DFT results

crystal & space group & case & theory & ρ$_{calc}$ [g/cm³] \\
\hline
CaGaF5 & C2/c & no spin & r2SCAN+U & 3.48 \\